DFT results

linear response in PBEsol gives MoCoP2 [P63/mmc, no. 194] an electron-phonon coupling λ of 0.50.